Calculated properties

non-crystalline InGaZnO4 bearing 6.9 surface OH groups per nm², reaction OH* + HCOOH → O2CH* + H2O (surface group's replacement), 1.16 nm² surface cell by RPBE//r²SCAN+rVV10 (remark: not checked against measurements; no saddle was found; one patch of a glass that a learned potential made; the barrier from the intact adsorbed state is unknown) => largest energy rise from any state to any later state along the reaction coordinate, including product desorption 0.00 eV
hydroxylated Al2O3(0001) of the α phase, with 15.3 bridging OH groups per nm², reaction O-H* + O-Zr(NEtMe)3* → (O)2Zr(NEtMe)2* + HNEtMe (later ligand exchange; following O-H* + Zr(NEtMe)4 → O-Zr(NEtMe)3* + HNEtMe; the grafted Zr is bonded to one O and two OH of the surface), 1.37 nm² surface cell by rev-vdW-DF2//r²SCAN+rVV10 (remark: r2SCAN+rVV10 missed its lab check on barriers; the path ends above the lowest product, and the step's own rise may be far lower) => largest energy rise from any state to any later state along the reaction coordinate, including product desorption 0.93 eV